DFT results

crystal  functional  remark  result
Fm-3m Ni(111) on P-3m1 SrZn2P2(0001)  r2SCAN+rVV10  this method failed a lab check: work of separation  work of separation 2.18 J/m2
cubic HfRu (110)/hexagonal VP (10-10)  r2SCAN+rVV10  -  work of separation 3.57 J/m2; shortest interatomic distance across the interface 2.36 Å; contact potential difference Φ(HfRu) − Φ(VP) -0.41 eV